DFT (PBEsol) run on cubic intermetallic NbMo [Fd-3m], (110) face, 9.0 Å film finished: calculated electronic band gap = 0.00 eV
HISS run on monoclinic scandium indium nitride ScIn4N5 [Cm], (010) face, 3.5 Å film finished: calculated electronic band gap = 2.48 eV
PBEsol+D3(BJ) run on Ga3Al2P3Sb2 [Imm2] finished: calculated electronic band gap = 0.66 eV
r2SCAN meta-GGA run on orthorhombic Hg5Se3Te2 [Imm2], (010) face, 11.1 Å film finished: calculated electronic band gap = 0.46 eV
r²SCAN+D3(BJ) run on trigonal intermetallic GaAl5 [P-3m1], (10-10) face, 9.9 Å film finished: calculated electronic band gap = 0.00 eV
HSE12 run on tetragonal CsIF [I4/mmm], (110) face, 6.2 Å film finished: calculated electronic band gap = 3.82 eV
HSE06 hybrid DFT run on rhombohedral intermetallic SrMgAuAg [R3m], (11-20) face, 7.0 Å film finished: calculated electronic band gap = 0.00 eV
HSE06 hybrid DFT run on tetragonal cadmium tin zinc telluride CdSnZn2Te4 [I-4], (100) face, 16.3 Å film finished: calculated electronic band gap = 1.45 eV
DFT-LDA run on monoclinic Sn4Ge3C [Cm] finished: calculated electronic band gap = 0.00 eV
rVV10 run on orthorhombic La2SeSTe4 [Amm2], 2D slab, 2 layers finished: calculated electronic band gap = 0.00 eV
MGGAC run on trigonal Zr3S5Te [P31m] finished: calculated electronic band gap = 1.25 eV
HSE06 hybrid DFT run on iron cobalt germanide Fe2Co2Ge, film, in (0001) orientation,, about 12 Å thick (on the ordered crystal's own axes), with Mn for the outermost Fe finished: calculated electronic band gap = 0.00 eV